{"formula": "zirconium silicide (ZrSi₂)", "sg": "No. 63", "case": "S trapped at a vacancy of Si, most stable of the nonequivalent Si vacancy sites, S with 8 Si and 4 Zr neighbors", "xc": "PBEsol on rescaled r2SCAN geometries", "remark": "not checked against measurements; includes the vacancy's move to another kind of site", "binding energy of interstitial S to the vacancy (positive if they attract, without zero-point energy) [eV]": 3.85, "binding energy of interstitial S to the vacancy (positive if they attract, with zero-point energy from r2SCAN) [eV]": 3.85}